Simulation summary

Task: estimate the r2SCAN with HSE06 band edges result for a vacant germanium site in monoclinic Cu₂HgGeSe₂S₂ in C2.
Answer: unpaired electrons (charge +2) 0.00, unpaired electrons (charge 0) 0.00 and unpaired electrons (charge -1) 1